Computed values

HSE06 with spin–orbit coupling predicts that the Ga-doped a-Ti₀.₅₀Si₀.₅₀/Si contact (sample 15, dopant on Si site 8 in the film, coordination 7 Ti + 2 Si) has a segregation energy from the bulk of -0.761 eV and a shift of the electron barrier of -0.0804 eV.

PET-MAD (a learned potential) gives the Rh Σ5(210) GB with interstitial H (site 3) and substitutional Cl (large-volume site) a segregation energy per defect of -0.974 eV and an excess volume of 1.72 Å.

PET-MAD (a learned potential) gives a Σ7(123) copper grain boundary with carbon segregated to both interstitial site 1 and interstitial site 2 a segregation energy per defect of -0.608 eV, a boundary energy of 0.109 J/m² and an excess volume of 0.487 Å.

OrbMol (a learned potential, on PBE0 structures) predicts that the H(HO)₂Si-OH molecule has a Si-O bond energy of 5.809 eV and a reaction energy with an F atom of -1.010 eV.

PET-MAD (a learned potential) predicts that O/Mo(110) at -3% strain has a O adsorption energy at 1/4 ML of -4.99 eV, a O adsorption energy from 1/4 to 1/2 ML of -4.67 eV, a O adsorption energy from 1/2 to 1 ML of -4.03 eV and a upright O vibration at 1/4 ML of 495 cm⁻¹.

r²SCAN gives the P dopant occupying void site 2, surrounded by 2 Ti, 3 Ge and 2 Si atoms, in the film of amorphous-Ti₀.₅₀(Si,Ge)0.50-on-Si₀.₅Ge₀.₅ contact sample 21 a volume added by the dopant of 17.1 Å³, an energy left once the dopant is taken out of 0.00012 eV and a volume change left once the dopant is taken out, in size of 0.11 Å³.

LDA (SIESTA, unrelaxed, basis: double-ζ polarised, transmission mesh ang: 130) predicts that a (101̄1) GB in Ru with O inserted in interstice 3 has a specific resistance of 0.693 fΩ m².

PET-MAD (a learned potential) predicts that O hopping along O-Si⁴⁺-O at a Si(111)/SiO2 interface, model E (around 33: Si-O-Si 151° and 127°) has an energy change in the hop of 0.290 eV and a migration barrier of 0.929 eV.